DFT results

crystal  symmetry  theory  calculated least direct gap [eV]  density [g/cm³]  energy above competing phases [meV/atom]
K3P (tripotassium phosphide)  P63/mmc, no. 194  HSE06+D3  1.10  1.91  -47